Relaxed structures from a DFT study of interstitial O near the interface of amorphous HfO2 on amorphous In2O3

They can include metastable forms and reference structures, such as a clean host or a free molecule. Learned potentials proposed many of the starting structures, and made any amorphous part.

A periodic cell (Hf40In52O159, charge +2, net moment 2 μB), relaxed in r2SCAN:
251
Lattice="11 0 0 0 11 0 0 0 26.2338" pbc="T T T"
O 10.871 9.46 0.026
Hf 7.709 8.123 0.222
O 9.52 7.142 0.303
O 5.841 9.455 0.258
O 10.988 4.541 0.439
Hf 5.607 5.432 0.36
O 1.077 0.782 0.548
In 1.853 5.604 0.456
In 9.795 0.184 0.618
O 3.907 6.397 0.566
O 7.724 0.853 0.728
O 2.708 3.629 0.987
O 2.715 9.547 1.186
In 0.751 2.807 1.282
In 5.759 0.313 1.401
In 4.372 8.268 1.378
O 3.798 1.219 1.587
O 6.502 7.179 1.67
O 8.631 9.333 1.699
O 9.893 1.952 1.841
In 10.646 8.338 1.907
In 7.93 2.883 2.035
O 1.469 7.16 2.041
O 5.588 4.585 2.151
In 2.129 0.152 2.439
O 6.106 2.001 2.631
In 4.178 3.037 2.692
O 8.274 4.776 2.943
O 1.059 5.059 2.899
O 0.175 10.238 3.022
O 1.413 2.038 3.214
O 5.648 10.134 3.252
O 4.285 7.516 3.381
In 7.528 9.136 3.426
In 6.538 5.944 3.476
In 10.117 5.426 3.611
In 2.473 6.449 3.806
O 10.142 7.555 3.835
In 10.305 1.439 3.856
O 8.261 2.035 4.076
O 3.488 4.494 4.168
O 2.638 10.586 4.491
In 6.348 0.969 4.556
O 4.346 1.996 4.647
O 10.47 3.449 4.58
O 7.318 7.51 4.581
In 1.56 3.648 4.658
In 4.235 9.108 4.805
In 0.734 9.561 4.962
O 7.876 10.484 4.95
O 2.227 8.063 5.194
O 6.418 4.999 5.423
In 8.332 3.574 5.508
O 9.283 5.423 5.628
O 10.701 0.53 5.661
O 1.325 5.568 5.668
In 4.809 3.707 5.808
In 9.038 7.45 5.918
In 3.159 0.89 6.118
O 6.716 2.38 6.24
O 5.075 10.713 6.184
O 1.804 2.639 6.477
O 4.616 7.908 6.54
O 10.381 9.005 6.475
In 8.976 10.62 6.655
In 2.672 6.775 6.901
In 10.801 5.027 7.133
In 5.993 6.336 7.138
O 4.145 5.188 7.21
O 7.481 7.911 7.304
O 9.657 3.144 7.426
In 0.309 1.582 7.513
O 4.181 2.34 7.45
O 1.861 10.958 7.593
In 5.926 1.282 7.814
O 9.97 6.736 7.884
In 5.697 9.278 7.888
O 7.388 10.76 8.092
O 10.099 0.116 8.404
O 1.524 5.111 8.354
In 2.909 3.609 8.478
O 1.875 7.844 8.47
In 0.325 9.222 8.548
O 7.268 5.129 8.582
O 4.662 10.914 9.004
In 8.34 7.082 9.121
O 5.672 7.565 9.108
In 8.456 3.319 9.204
O 1.422 2.205 9.372
O 6.502 2.392 9.537
In 2.618 0.341 9.575
O 9.553 8.843 9.689
O 10.279 4.445 9.849
In 1.757 6.362 9.983
In 8.607 10.776 9.982
O 3.928 4.37 10.125
In 5.938 4.553 10.145
O 1.34 9.952 10.399
O 9.88 5.514 10.534
O 9.306 1.876 10.561
In 5.545 0.796 10.826
O 6.636 9.983 10.819
In 0.346 2.83 11.117
In 5.655 7.994 11.129
O 7.738 4.247 11.249
O 3.307 7.284 11.211
O 7.843 7.341 11.165
O 3.573 1.16 11.286
O 0.507 7.232 11.418
O 1.639 4.73 11.514
O 5.671 5.922 11.75
In 9.679 8.271 11.778
In 1.926 8.732 11.98
O 9.009 10.299 12.034
In 3.662 5.338 12.13
O 6.716 1.191 12.447
In 8.245 2.609 12.412
In 7.62 5.873 12.724
O 0.975 1.603 12.78
O 10.221 3.684 12.778
In 0.169 5.553 12.875
In 3.034 2.178 13.042
O 4.46 3.639 13.144
O 5.773 8.646 13.145
In 7.125 10.248 13.171
O 0.18 9.039 13.319
O 9.458 6.81 13.365
O 3.143 9.116 13.573
In 10.259 10.869 13.59
O 9.252 1.624 14.002
O 7.193 3.487 14.166
O 1.585 3.978 14.204
O 3.963 6.086 14.18
O 3.653 0.997 14.617
Hf 0.142 2.668 14.576
O 6.69 6.015 14.583
O 8.783 9.398 14.614
O 0.752 6.434 14.712
Hf 5.401 4.306 14.847
Hf 4.526 8.115 14.76
In 2.234 10.447 14.884
O 6.884 0.358 15.122
Hf 10.444 8 15.14
O 0.488 0.558 15.171
Hf 2.4 5.511 15.529
Hf 7.941 2.215 15.613
O 9.688 3.652 15.624
O 1.201 8.816 15.723
O 6.241 8.455 15.784
O 3.577 3.87 15.935
O 3.881 9.748 16.095
Hf 4.933 0.635 16.206
O 9.205 6.527 16.244
O 5.901 2.614 16.263
O 3.342 7.192 16.335
Hf 7.147 6.827 16.46
Hf 8.056 10.066 16.475
O 9.139 0.815 16.567
O 0.902 2.477 16.587
O 5.703 5.351 16.728
O 10.004 9.298 16.86
Hf 9.406 4.735 17.28
Hf 0.098 0.806 17.405
O 1.723 5.076 17.375
Hf 2.259 8.515 17.409
O 8.053 3.231 17.467
O 6.254 10.725 17.477
O 3.657 1.181 17.628
Hf 2.573 3.141 17.657
O 7.804 8.363 17.766
O 1.51 10.425 17.851
Hf 6.259 3.984 18.028
O 0.647 7.489 18.144
O 7.664 5.612 18.252
O 4.405 3.455 18.56
O 10.606 4.452 18.795
Hf 9.898 8.618 18.805
O 8.489 10.372 18.802
O 1.489 1.683 18.945
O 10.069 1.566 19.037
Hf 6.571 9.668 19.125
O 3.158 9.05 19.206
Hf 2.922 0.157 19.371
Hf 1.201 5.829 19.384
O 5.832 7.834 19.378
O 2.13 3.898 19.645
O 3.139 6.282 19.573
O 9.061 7.191 19.911
O 4.963 10.714 19.905
Hf 0.232 2.928 20.138
O 6.144 4.458 20.096
Hf 7.149 6.395 20.224
O 10.502 9.886 20.244
Hf 8.944 0.582 20.426
Hf 4.092 3.663 20.532
Hf 4.03 7.673 20.515
O 7.208 1.783 20.593
O 0.517 7.402 20.676
O 3.672 1.696 20.778
O 7.194 10.219 21.055
O 0.282 4.895 21.199
O 1.929 10.745 21.206
O 9.585 2.468 21.349
O 8.435 5.121 21.297
Hf 5.625 0.764 21.529
O 5.483 6.643 21.513
Hf 0.845 9.092 21.732
Hf 7.458 3.473 21.835
Hf 9.904 6.517 21.849
O 1.096 2.455 21.997
O 3.198 4.705 22.002
O 7.809 7.568 22.01
O 2.792 8.064 22.054
O 5.378 2.837 22.155
O 9.331 0.098 22.373
O 10.02 8.505 22.656
O 4.262 10.91 22.73
Hf 2.47 1.038 22.823
Hf 8.053 9.535 22.887
Hf 1.32 4.42 23.019
O 6.469 4.762 23.214
O 0.658 6.432 23.229
Hf 10.239 1.758 23.283
Hf 6.481 6.783 23.386
O 6.793 0.302 23.517
O 8.225 2.766 23.521
Hf 4.455 4.368 23.624
O 6.166 8.813 23.641
O 0.815 0.565 23.814
O 3.012 2.786 23.826
O 1.165 9.008 23.833
O 9.225 6.254 23.922
O 10.777 3.619 24.033
O 4.555 6.41 23.962
Hf 2.635 7.292 23.995
O 2.498 5.197 24.53
Hf 5.035 10.285 24.526
Hf 10.478 7.84 24.696
O 8.588 8.991 24.813
O 3.139 0.374 24.883
O 3.542 8.87 24.948
O 9.366 1.1 25.021
Hf 7.436 1.743 25.09
In 9.402 4.702 25.326
O 6.88 6.545 25.436
O 4.982 3.859 25.527
O 5.491 1.1 25.58
O 1.297 7.353 25.626
Hf 1.793 10.026 25.573
In 3.576 2.194 25.867
O 7.817 3.59 26.187

A periodic cell (Hf40In52O159, charge +2), relaxed in r2SCAN:
251
Lattice="11 0 0 0 11 0 0 0 26.2338" pbc="T T T"
O 7.771 3.717 0.029
O 9.55 7.13 0.241
Hf 7.707 8.11 0.214
Hf 5.798 5.347 0.339
O 5.817 9.382 0.324
In 1.889 5.63 0.443
O 0.004 4.579 0.453
O 4.045 6.287 0.481
O 1.039 0.849 0.573
In 9.805 0.225 0.655
O 7.711 0.907 0.762
O 2.725 3.643 1.001
O 2.732 9.701 1.081
In 4.124 8.2 1.217
In 5.724 0.283 1.424
In 0.757 2.896 1.421
O 3.787 1.245 1.608
O 6.746 6.944 1.594
O 8.676 9.35 1.636
In 10.794 8.245 1.804
O 9.898 1.984 1.932
O 1.656 7.208 1.957
In 7.911 2.846 2.093
O 5.662 4.492 2.14
In 2.115 0.149 2.442
O 6.112 1.942 2.696
In 4.217 3.021 2.707
O 1.056 4.745 2.947
O 0.23 10.109 2.993
O 1.367 1.934 3.316
O 8.266 4.635 3.266
O 4.37 7.447 3.251
In 7.558 9.197 3.326
O 5.677 10.163 3.307
In 6.445 5.943 3.448
In 10.205 5.309 3.667
In 2.465 6.358 3.661
O 10.076 7.408 3.677
In 10.301 1.421 3.96
O 8.272 1.929 4.135
O 3.543 4.49 4.176
O 7.153 7.586 4.472
O 2.706 10.505 4.495
In 6.385 0.905 4.605
O 4.335 1.969 4.666
In 1.615 3.577 4.677
In 4.302 9.006 4.727
O 10.452 3.417 4.834
In 0.812 9.47 4.912
O 7.945 10.349 5.006
O 2.311 7.949 5.108
In 8.288 3.637 5.427
O 6.404 5.005 5.399
O 1.297 5.522 5.632
In 8.937 7.51 5.571
O 10.777 0.402 5.694
In 4.829 3.66 5.825
O 9.3 5.512 5.873
In 3.211 0.831 6.111
O 6.711 2.414 6.23
O 5.152 10.699 6.194
O 10.431 8.794 6.347
O 1.851 2.572 6.493
O 4.643 7.904 6.553
In 9.073 10.439 6.71
In 2.672 6.686 6.846
In 10.863 4.842 7.087
In 5.993 6.298 7.079
O 4.17 5.154 7.224
O 7.599 7.699 7.199
In 0.318 1.57 7.512
O 4.223 2.28 7.478
O 9.686 3.071 7.494
O 1.935 10.919 7.625
In 6.012 1.27 7.812
In 5.743 9.288 7.845
O 7.454 10.702 8.105
O 1.575 5.005 8.291
O 10.169 0.078 8.414
O 1.701 7.676 8.359
In 2.958 3.546 8.506
In 0.585 9.38 8.484
O 7.186 5.06 8.587
O 9.659 8.436 8.831
O 10.124 5.782 9.012
O 4.729 10.901 9.007
In 8.17 6.929 9.123
O 5.875 7.615 9.105
In 8.536 3.38 9.259
O 1.443 2.163 9.385
O 6.618 2.325 9.548
In 2.704 0.37 9.613
In 1.39 6.27 9.927
O 10.085 4.64 9.969
O 9.742 9.155 10.104
In 8.608 10.926 10.053
O 3.954 4.137 10.215
In 5.925 4.46 10.196
O 1.509 9.886 10.373
O 9.359 1.899 10.615
In 5.587 0.811 10.822
O 6.688 10.015 10.851
In 0.358 2.893 11.097
O 3.114 7.166 11.073
In 5.744 8.03 11.133
O 7.889 7.281 11.168
O 3.632 1.129 11.317
O 7.682 4.25 11.312
O 1.571 4.692 11.489
O 0.33 7.138 11.493
O 5.625 5.97 11.701
In 9.576 8.243 12.007
In 1.862 8.605 11.972
In 3.601 5.355 12.058
O 8.956 10.338 12.152
In 8.26 2.628 12.446
O 6.695 1.254 12.476
O 1.026 1.692 12.787
O 10.186 3.691 12.765
In 7.555 5.821 12.781
In 3.071 2.188 13.015
In 0.143 5.529 12.968
O 4.439 3.69 13.139
O 5.778 8.678 13.136
In 7.075 10.315 13.22
O 0.157 9.023 13.361
O 9.374 6.732 13.483
O 3.124 9.044 13.539
In 10.202 10.84 13.711
O 9.251 1.65 14.037
O 3.898 6.102 14.144
O 7.199 3.583 14.19
O 1.502 4.076 14.226
O 3.673 0.996 14.588
Hf 0.143 2.673 14.581
O 6.555 6.109 14.587
Hf 4.531 8.088 14.745
O 8.788 9.369 14.688
O 0.73 6.493 14.764
In 2.249 10.444 14.806
Hf 5.354 4.339 14.858
O 6.886 0.381 15.137
O 0.514 0.57 15.165
Hf 10.443 8.02 15.246
Hf 2.378 5.545 15.535
Hf 7.931 2.258 15.627
O 9.679 3.677 15.632
O 1.202 8.883 15.74
O 6.221 8.501 15.799
O 3.546 3.888 15.921
O 3.864 9.763 16.072
Hf 4.913 0.643 16.213
O 5.881 2.635 16.251
O 9.175 6.556 16.283
O 3.349 7.211 16.333
Hf 7.118 6.872 16.484
Hf 8.049 10.099 16.523
O 9.134 0.851 16.571
O 0.891 2.481 16.582
O 5.679 5.373 16.741
O 10.022 9.376 16.924
Hf 9.382 4.755 17.287
Hf 0.087 0.812 17.426
O 1.703 5.087 17.376
Hf 2.278 8.557 17.399
O 8.033 3.248 17.478
O 6.241 10.761 17.494
O 3.633 1.195 17.619
Hf 2.548 3.16 17.661
O 7.802 8.396 17.769
O 1.489 10.439 17.905
Hf 6.235 4 18.034
O 0.643 7.508 18.083
O 7.637 5.632 18.257
O 4.384 3.461 18.556
O 10.588 4.475 18.789
O 8.471 10.405 18.823
O 1.476 1.716 18.948
Hf 9.934 8.645 18.851
O 10.057 1.594 19.05
Hf 6.559 9.705 19.149
O 3.18 9.097 19.188
O 5.822 7.868 19.349
Hf 2.912 0.191 19.384
Hf 1.186 5.855 19.355
O 3.115 6.329 19.522
O 2.116 3.929 19.642
O 9.03 7.227 19.905
O 4.958 10.763 19.917
Hf 0.215 2.961 20.147
O 6.121 4.475 20.093
Hf 7.132 6.419 20.212
O 10.489 9.949 20.265
Hf 8.93 0.621 20.448
Hf 4.082 3.684 20.533
Hf 4.012 7.702 20.482
O 7.196 1.821 20.609
O 0.468 7.467 20.591
O 3.649 1.726 20.799
O 7.18 10.262 21.075
O 0.267 4.933 21.18
O 1.914 10.782 21.209
O 8.421 5.149 21.279
O 9.566 2.508 21.369
O 5.459 6.671 21.463
Hf 5.618 0.801 21.551
Hf 0.84 9.122 21.716
Hf 9.891 6.544 21.83
Hf 7.444 3.511 21.851
O 1.075 2.488 21.999
O 3.183 4.737 21.978
O 7.786 7.602 22.003
O 2.771 8.112 22.008
O 5.362 2.866 22.162
O 9.316 0.144 22.401
O 10.008 8.537 22.624
O 4.253 10.932 22.739
Hf 2.462 1.084 22.822
Hf 8.052 9.566 22.897
Hf 1.31 4.454 23.007
O 0.698 6.495 23.148
O 6.438 4.818 23.18
Hf 10.216 1.81 23.316
Hf 6.418 6.842 23.345
O 6.782 0.358 23.548
O 8.195 2.822 23.558
Hf 4.431 4.409 23.62
O 6.149 8.87 23.631
O 0.805 0.623 23.848
O 2.987 2.833 23.813
O 1.16 9.067 23.8
O 9.287 6.271 23.887
O 4.502 6.467 23.876
O 10.762 3.677 24.03
Hf 2.604 7.331 23.957
O 2.49 5.229 24.514
Hf 5.015 10.311 24.537
Hf 10.477 7.88 24.66
O 8.588 9.004 24.794
O 3.138 0.444 24.855
O 3.516 8.901 24.952
O 9.339 1.163 25.06
Hf 7.404 1.786 25.117
O 6.893 6.574 25.34
In 9.421 4.783 25.367
O 5.037 3.816 25.473
Hf 1.743 10.139 25.524
O 5.482 1.074 25.63
O 1.278 7.358 25.578
In 3.565 2.233 25.878
O 10.866 9.499 26.22

A periodic cell (Hf40In52O159, charge +1, net moment 1 μB), relaxed in r2SCAN:
251
Lattice="11 0 0 0 11 0 0 0 26.2338" pbc="T T T"
Hf 7.725 8.139 0.196
Hf 5.669 5.432 0.322
O 9.537 7.148 0.253
O 5.84 9.454 0.263
O 10.995 4.587 0.414
In 1.847 5.677 0.489
O 3.959 6.393 0.508
In 9.83 0.242 0.641
O 1.052 0.833 0.581
O 7.722 0.899 0.744
O 2.712 3.672 1
O 2.782 9.662 1.113
In 4.295 8.26 1.336
In 5.719 0.334 1.383
In 0.749 2.914 1.419
O 3.769 1.261 1.586
O 6.568 7.137 1.619
O 8.685 9.362 1.633
O 9.895 2.003 1.917
In 10.757 8.296 1.857
In 7.91 2.867 2.045
O 1.543 7.187 2.037
O 5.614 4.578 2.113
In 2.114 0.138 2.453
O 6.093 2 2.642
In 4.195 3.057 2.678
O 0.972 4.71 2.938
O 0.232 10.112 3.046
O 8.2 4.679 3.204
O 5.649 10.164 3.226
O 1.333 1.93 3.303
O 4.323 7.443 3.346
In 7.529 9.206 3.301
In 6.355 6.012 3.463
In 10.137 5.338 3.639
In 2.389 6.397 3.741
O 10.014 7.449 3.711
In 10.277 1.476 3.969
O 8.247 1.972 4.083
O 3.508 4.511 4.145
In 6.335 0.918 4.547
O 7.11 7.632 4.492
O 2.703 10.515 4.486
O 4.296 1.986 4.609
In 1.595 3.565 4.659
In 4.278 9.01 4.805
O 10.428 3.452 4.916
O 7.946 10.407 4.943
In 0.808 9.526 5.005
O 2.28 8.003 5.222
In 8.152 3.686 5.352
O 6.343 5.059 5.415
O 1.355 5.572 5.568
In 8.902 7.572 5.599
O 10.779 0.432 5.689
O 9.226 5.547 5.747
In 4.753 3.688 5.808
In 3.269 0.82 6.105
O 6.564 2.409 6.111
O 5.141 10.643 6.121
O 1.914 2.512 6.419
O 10.375 8.849 6.474
O 4.625 7.889 6.625
In 9.041 10.587 6.664
In 10.841 4.954 6.918
In 2.67 6.715 6.956
In 6.004 6.315 7.184
O 7.601 7.836 7.223
O 8.784 2.743 7.305
O 4.165 5.16 7.261
In 0.513 1.431 7.538
O 4.234 2.291 7.486
O 1.98 10.815 7.611
In 6.077 1.397 7.849
O 10.17 3.093 7.768
In 5.755 9.328 7.853
O 7.444 10.77 8.068
O 1.547 4.943 8.174
O 10.184 0.052 8.413
In 2.987 3.562 8.542
O 10.037 6.144 8.538
O 1.622 7.609 8.497
In 0.396 9.245 8.595
O 7.223 5.159 8.662
O 4.762 10.935 8.975
In 8.215 7.143 9.145
O 5.909 7.651 9.114
O 1.544 2.114 9.41
In 8.594 3.524 9.4
In 2.731 0.284 9.613
O 6.584 2.391 9.621
O 9.57 8.787 9.668
In 0.876 6.029 9.799
In 8.667 10.785 9.984
O 3.976 4.171 10.228
In 5.957 4.476 10.229
O 10.278 4.549 10.159
O 1.397 9.923 10.407
O 9.336 1.855 10.602
In 5.631 0.789 10.827
O 6.707 9.979 10.836
In 0.339 2.848 11.079
O 7.886 7.313 11.219
O 3.498 7.405 11.226
In 5.623 8 11.165
O 3.66 1.025 11.344
O 7.747 4.256 11.345
O 1.623 4.727 11.501
O 0.461 7.154 11.474
O 5.685 5.915 11.755
In 9.683 8.256 11.813
In 1.973 8.613 11.921
In 3.614 5.42 12.014
O 9.059 10.295 12.028
In 8.273 2.591 12.445
O 6.735 1.192 12.495
O 1.022 1.657 12.77
O 10.212 3.675 12.814
In 7.626 5.875 12.771
In 3.09 2.174 12.982
In 0.192 5.513 12.973
O 4.42 3.703 13.129
O 5.813 8.671 13.175
In 7.166 10.252 13.184
O 0.208 9.027 13.307
O 9.472 6.794 13.421
O 3.138 9.082 13.57
In 10.3 10.867 13.582
O 9.269 1.609 14.028
O 7.191 3.517 14.182
O 1.526 4.061 14.239
O 3.951 6.111 14.164
O 3.667 1.023 14.604
Hf 0.153 2.671 14.578
O 6.657 6.057 14.598
O 8.798 9.425 14.615
Hf 4.54 8.118 14.742
Hf 5.376 4.334 14.824
O 0.769 6.49 14.761
In 2.255 10.458 14.826
O 6.89 0.376 15.141
O 0.514 0.571 15.161
Hf 10.453 8.025 15.152
Hf 2.416 5.544 15.535
Hf 7.936 2.231 15.621
O 9.689 3.659 15.629
O 1.2 8.875 15.727
O 6.246 8.486 15.809
O 3.571 3.884 15.925
O 3.878 9.774 16.088
Hf 4.931 0.649 16.202
O 5.893 2.629 16.266
O 9.195 6.548 16.254
O 3.357 7.22 16.345
Hf 7.137 6.853 16.474
Hf 8.056 10.086 16.485
O 9.142 0.835 16.581
O 0.903 2.489 16.588
O 5.688 5.371 16.729
O 10.005 9.326 16.869
Hf 9.401 4.753 17.273
Hf 0.096 0.822 17.409
O 1.734 5.093 17.381
Hf 2.269 8.555 17.39
O 8.048 3.249 17.47
O 6.254 10.751 17.488
O 3.651 1.195 17.625
Hf 2.568 3.16 17.654
O 7.815 8.386 17.779
O 1.494 10.445 17.884
Hf 6.247 3.999 18.016
O 0.656 7.512 18.119
O 7.655 5.627 18.25
O 4.398 3.467 18.556
O 10.606 4.477 18.785
Hf 9.913 8.639 18.808
O 8.489 10.399 18.807
O 1.488 1.711 18.947
O 10.07 1.593 19.041
Hf 6.574 9.695 19.129
O 3.164 9.078 19.198
Hf 2.92 0.184 19.37
Hf 1.204 5.853 19.366
O 5.831 7.858 19.36
O 2.128 3.922 19.644
O 3.143 6.298 19.563
O 9.066 7.205 19.897
O 4.961 10.74 19.909
Hf 0.23 2.958 20.139
O 6.138 4.478 20.088
Hf 7.149 6.416 20.205
O 10.499 9.92 20.244
Hf 8.944 0.613 20.428
Hf 4.09 3.691 20.527
Hf 4.029 7.697 20.496
O 7.205 1.813 20.593
O 0.512 7.436 20.642
O 3.669 1.724 20.779
O 7.191 10.257 21.056
O 0.28 4.925 21.188
O 1.926 10.777 21.206
O 8.428 5.148 21.288
O 9.577 2.503 21.352
Hf 5.621 0.795 21.529
O 5.482 6.664 21.488
Hf 0.851 9.117 21.715
Hf 7.453 3.502 21.834
Hf 9.906 6.542 21.831
O 1.088 2.483 21.994
O 3.194 4.735 21.989
O 7.804 7.607 21.985
O 2.794 8.093 22.031
O 5.372 2.865 22.153
O 9.33 0.135 22.377
O 10.022 8.535 22.63
O 4.262 10.94 22.729
Hf 2.466 1.072 22.821
Hf 8.056 9.566 22.879
Hf 1.32 4.452 23.018
O 6.46 4.795 23.199
O 0.672 6.475 23.201
Hf 10.231 1.798 23.294
Hf 6.474 6.819 23.355
O 6.796 0.337 23.528
O 8.21 2.801 23.53
Hf 4.445 4.403 23.615
O 6.166 8.848 23.629
O 0.81 0.612 23.828
O 2.992 2.828 23.816
O 1.171 9.055 23.804
O 9.241 6.286 23.886
O 4.552 6.447 23.93
O 10.761 3.666 24.013
Hf 2.633 7.324 23.979
O 2.499 5.235 24.521
Hf 5.033 10.312 24.525
Hf 10.488 7.881 24.667
O 8.597 9.017 24.788
O 3.137 0.427 24.863
O 3.541 8.907 24.921
O 9.359 1.145 25.037
Hf 7.428 1.777 25.099
In 9.408 4.765 25.33
O 6.907 6.567 25.384
O 4.992 3.862 25.502
O 5.483 1.121 25.587
O 1.301 7.398 25.598
Hf 1.784 10.084 25.554
In 3.538 2.237 25.871
O 7.804 3.661 26.216
O 10.879 9.498 26.23

A periodic cell (Hf40In52O159, charge +2), relaxed in r2SCAN:
251
Lattice="11 0 0 0 11 0 0 0 26.2338" pbc="T T T"
O 7.776 3.715 0.018
Hf 7.726 8.119 0.209
Hf 5.778 5.37 0.338
O 9.557 7.144 0.252
O 5.827 9.408 0.305
O 0.009 4.588 0.436
In 1.885 5.649 0.449
O 4.034 6.314 0.492
O 1.037 0.85 0.584
In 9.815 0.241 0.654
O 7.716 0.909 0.751
O 2.721 3.659 1.007
O 2.743 9.694 1.096
In 4.173 8.224 1.233
In 5.719 0.307 1.401
In 0.751 2.91 1.42
O 3.775 1.255 1.598
O 6.707 7.01 1.606
O 8.693 9.361 1.634
In 10.794 8.277 1.833
O 9.89 2.011 1.932
O 1.625 7.199 1.979
In 7.906 2.878 2.077
O 5.663 4.527 2.144
In 2.107 0.153 2.454
O 6.106 1.969 2.663
In 4.211 3.045 2.689
O 1.014 4.742 2.966
O 0.242 10.1 3.034
O 1.338 1.946 3.317
O 8.239 4.681 3.269
O 4.368 7.451 3.276
In 7.547 9.22 3.304
O 5.668 10.178 3.273
In 6.376 6.01 3.463
In 10.177 5.34 3.683
In 2.436 6.382 3.689
O 10.088 7.448 3.732
In 10.287 1.495 3.981
O 8.261 1.981 4.118
O 3.535 4.519 4.156
O 7.145 7.634 4.489
O 2.706 10.525 4.494
In 6.357 0.932 4.568
O 4.304 1.998 4.629
In 1.617 3.576 4.678
In 4.303 9.03 4.734
O 10.447 3.469 4.929
In 0.813 9.503 4.979
O 7.96 10.403 4.957
O 2.309 7.992 5.138
In 8.192 3.709 5.381
O 6.372 5.072 5.422
O 1.387 5.561 5.62
In 8.924 7.579 5.59
O 10.795 0.433 5.693
In 4.781 3.699 5.815
O 9.283 5.571 5.874
In 3.27 0.826 6.108
O 6.593 2.434 6.135
O 5.154 10.674 6.14
O 1.923 2.541 6.457
O 10.392 8.851 6.482
O 4.657 7.908 6.562
In 9.055 10.591 6.664
In 2.732 6.743 6.869
In 10.914 4.981 7.017
In 6.021 6.336 7.151
O 7.626 7.83 7.238
O 8.825 2.78 7.342
O 4.183 5.177 7.267
In 0.514 1.433 7.538
O 4.246 2.295 7.483
O 1.984 10.825 7.626
In 6.075 1.391 7.843
O 10.212 3.112 7.809
In 5.745 9.354 7.824
O 7.454 10.779 8.068
O 1.565 4.958 8.3
O 10.185 0.062 8.426
O 1.628 7.645 8.358
In 2.981 3.531 8.53
In 0.397 9.259 8.583
O 7.195 5.204 8.661
O 10.08 5.971 8.844
O 4.765 10.944 8.993
In 8.224 7.141 9.146
O 5.851 7.696 9.103
O 1.533 2.095 9.426
In 8.516 3.515 9.393
In 2.73 0.262 9.629
O 6.566 2.419 9.61
O 9.563 8.778 9.646
O 10.008 4.951 9.934
In 1.415 6.213 9.925
In 8.67 10.791 9.97
O 3.947 4.151 10.241
In 5.911 4.54 10.212
O 1.419 9.863 10.406
O 9.37 1.938 10.59
In 5.625 0.826 10.832
O 6.731 10.024 10.831
In 0.362 2.816 11.092
O 3.119 7.134 11.06
In 5.731 8.053 11.137
O 7.848 7.321 11.209
O 3.651 1.014 11.359
O 7.676 4.282 11.362
O 1.547 4.64 11.476
O 0.375 7.122 11.466
O 5.605 5.997 11.732
In 9.647 8.258 11.805
In 1.901 8.578 11.981
O 9.076 10.317 12.005
In 3.59 5.329 12.081
O 6.745 1.219 12.492
In 8.264 2.632 12.457
O 10.197 3.672 12.748
O 1.004 1.617 12.782
In 7.558 5.889 12.797
In 0.128 5.515 12.942
In 3.074 2.143 13.008
O 4.437 3.655 13.142
O 5.792 8.704 13.133
In 7.173 10.284 13.197
O 0.182 9.016 13.31
O 9.407 6.8 13.417
O 3.148 9.019 13.549
In 10.304 10.877 13.578
O 9.264 1.62 14.024
O 3.893 6.085 14.139
O 7.204 3.575 14.208
O 1.523 4.037 14.206
O 3.66 0.983 14.604
Hf 0.151 2.659 14.586
O 6.527 6.122 14.588
O 8.795 9.446 14.596
O 0.72 6.46 14.74
Hf 4.566 8.075 14.743
In 2.258 10.415 14.823
Hf 5.356 4.322 14.859
O 6.886 0.381 15.137
O 0.52 0.552 15.163
Hf 10.426 8.019 15.152
Hf 2.375 5.532 15.527
Hf 7.935 2.23 15.623
O 9.694 3.66 15.62
O 1.196 8.841 15.715
O 6.274 8.508 15.782
O 3.552 3.882 15.922
O 3.887 9.739 16.068
Hf 4.927 0.63 16.207
O 9.154 6.534 16.231
O 5.887 2.62 16.259
O 3.358 7.195 16.325
Hf 7.125 6.858 16.496
Hf 8.049 10.08 16.486
O 9.141 0.831 16.575
O 0.903 2.481 16.577
O 5.694 5.353 16.743
O 9.987 9.293 16.857
Hf 9.394 4.747 17.272
Hf 0.096 0.818 17.413
O 1.711 5.08 17.372
Hf 2.267 8.533 17.387
O 8.05 3.238 17.467
O 6.253 10.748 17.49
O 3.643 1.181 17.619
Hf 2.563 3.153 17.661
O 7.799 8.381 17.777
O 1.482 10.425 17.874
Hf 6.252 3.984 18.035
O 0.647 7.497 18.1
O 7.656 5.619 18.256
O 4.396 3.455 18.554
O 10.595 4.469 18.783
Hf 9.92 8.635 18.819
O 8.492 10.39 18.804
O 1.484 1.705 18.939
O 10.066 1.59 19.042
Hf 6.573 9.691 19.138
O 3.166 9.081 19.177
O 5.825 7.856 19.343
Hf 2.916 0.176 19.372
Hf 1.193 5.847 19.362
O 3.126 6.313 19.531
O 2.124 3.918 19.64
O 9.048 7.219 19.899
O 4.959 10.733 19.914
Hf 0.222 2.953 20.142
O 6.132 4.471 20.092
Hf 7.143 6.414 20.212
O 10.499 9.928 20.244
Hf 8.941 0.61 20.434
Hf 4.09 3.679 20.531
Hf 4.02 7.697 20.478
O 7.203 1.813 20.596
O 0.492 7.443 20.616
O 3.666 1.715 20.781
O 7.194 10.257 21.061
O 0.274 4.921 21.182
O 1.921 10.778 21.203
O 8.428 5.144 21.282
O 9.573 2.5 21.361
Hf 5.622 0.792 21.535
O 5.47 6.67 21.466
Hf 0.846 9.115 21.708
Hf 7.451 3.503 21.844
Hf 9.902 6.539 21.832
O 1.084 2.48 21.994
O 3.192 4.73 21.98
O 7.797 7.598 21.996
O 2.785 8.106 22.01
O 5.37 2.859 22.157
O 9.33 0.135 22.386
O 10.019 8.532 22.623
O 4.261 10.935 22.735
Hf 2.466 1.076 22.82
Hf 8.061 9.563 22.889
Hf 1.32 4.449 23.01
O 6.447 4.81 23.183
O 0.697 6.482 23.166
Hf 10.226 1.802 23.306
Hf 6.436 6.835 23.347
O 6.796 0.35 23.54
O 8.206 2.82 23.551
Hf 4.439 4.406 23.62
O 6.158 8.865 23.625
O 0.812 0.618 23.844
O 2.99 2.83 23.814
O 1.169 9.063 23.797
O 9.281 6.275 23.89
O 4.519 6.462 23.885
O 10.769 3.668 24.023
Hf 2.618 7.33 23.958
O 2.499 5.231 24.516
Hf 5.025 10.311 24.531
Hf 10.487 7.881 24.664
O 8.598 9.007 24.788
O 3.14 0.437 24.858
O 3.53 8.901 24.948
O 9.349 1.158 25.05
Hf 7.414 1.78 25.106
In 9.424 4.771 25.349
O 6.903 6.577 25.352
O 5.022 3.835 25.488
Hf 1.757 10.121 25.532
O 5.483 1.092 25.609
O 1.296 7.378 25.583
In 3.553 2.237 25.875
O 10.874 9.505 26.226
